{"formula": "theta-Al2O3", "sg": "C2/m", "case": "Hf on Al's site next to a vacancy of Al, charge +1, spin 3/2, on the Al site with 4 O at a mean 1.77 Å and the Al site with 4 O at a mean 1.77 Å, about Cs symmetry, nucleus: O with 2 Al at 1.80 to 1.89 Å, with the most spin, mean of 2 alike", "xc": "r2SCAN on HSE06 geometries", "remark": "the ground state is unsure", "eQV_zz/h at the ¹⁷O nucleus [MHz]": -13.1, "spin-up minus spin-down electron count in the atom's Voronoi cell [electrons]": 0.779}